[PBEsol+U] EuAu3(CN)6·3H2O in P63/mcm: static εr = 6.8
[r2SCAN] cubic HfO2 in Fm-3m, Hf 4f core level, reference: hafnium, in space group 194: BE relative to the VBM = 15.01 eV, XPS binding energy shift = 0.81 eV, initial-state term of the binding energy shift ΔEB = -1.06 eV, screening contribution to ΔEB = 1.87 eV
[r2SCAN and r2SCAN+rVV10] SnSe5 in C2/m: clamped-ion dielectric permittivity ε(∞) = 14.9, n = 3.87, n_max − n_min = 1.351, sub-gap reflectivity R = 0.347, electronic polarizability volume = 29.9 Å³ per formula unit, maximum polar LO phonon wavenumber = 270 cm⁻¹
[r2SCAN] sulvanite Cu3NbS4 in P-43m, at 300 K: ω at 50% κph accumulation (100 nm grains) = 53 cm⁻¹, ω at 90% κph accumulation (100 nm grains) = 130 cm⁻¹
[r2SCAN] antiperovskite Nd3InN in Pm-3m: highest phonon frequency ω_max = 417 cm⁻¹, centroid of the phonon DOS = 151 cm⁻¹, Debye temperature θD from the average phonon frequency = 290 K, largest phonon band gap = 111 cm⁻¹, zero-point energy = 28.1 meV per atom, isochoric specific heat capacity (298 K) = 0.209 J g⁻¹ K⁻¹
[HSE06] TmMgGa in P-62m: σ/τ at zero doping and T = 300 K = 73 ×10¹⁸ per Ω m s, σ/τ at zero doping and T = 600 K = 75 ×10¹⁸ per Ω m s, σ/τ at zero doping and T = 900 K = 77 ×10¹⁸ per Ω m s
[r2SCAN+rVV10] monoclinic InSe in C2/m: highest phonon frequency ω_max = 227 cm⁻¹, centroid of the phonon DOS = 126 cm⁻¹, Debye temperature θD from the average phonon frequency = 242 K, largest phonon band gap = 9 cm⁻¹, zero-point energy = 23.5 meV per atom, isochoric specific heat capacity (298 K) = 0.248 J g⁻¹ K⁻¹ [experimental value: InSe (hexagonal): Debye temperature 190 K]
[r2SCAN] BaMg2F6 in P4/mmm: per-axis rms displacement of Ba atoms from equilibrium at 298 K = 0.084 angstrom, per-axis rms displacement of Mg atoms from equilibrium at 298 K = 0.088 angstrom, per-axis rms displacement of F atoms from equilibrium at 298 K = 0.111 angstrom